Calculated properties

At the DFT (PBEsol) level, rhombohedral ordered Si0.5Ge0.25Sn0.25 (R3m) shows a volume of 24.3 Å³ per atom.

At the DFT (PBEsol) level, tetragonal As2CdFeNa2 (P-4m2) (spin-polarized, FM) shows a density of states within about 0.4 eV of the Fermi level of 0.664 states/eV per atom, a spin polarisation near the Fermi level of -64.41 % and a largest spin moment on one atom of 2.939 μB.

According to TPSS, L12 LaSn3 (Pm-3m) has a lowest optical phonon at the zone centre (negative if imaginary) of 61.24 cm⁻¹.

According to DFT (PBEsol), orthorhombic AgLiO6Ta2 (Cmmm) (using the NaLiTa2O6 cell parameters) has a mean electron effective mass of 0.40 electron masses.

At the DFT (PBE) level, V2NbC3 (P-3m1) shows a volume of 9.8 Å³ per atom.

At the SevenNet-l3i5 (machine-learned potential) level, trigonal LuO3Sc (P3m1) shows a volume of 12.0 Å³ per atom.

At the SevenNet-0 (machine-learned potential) level, rhombohedral CoO3Zr (R3c) shows a volume of 12.0 Å³ per atom.

As measured, GaN (P63mc) has a band gap of 3.4 eV (wurtzite, at Γ). According to GW (G0W0 from PBE), wurtzite GaN (P63mc) has a computed band gap of 3.12 eV.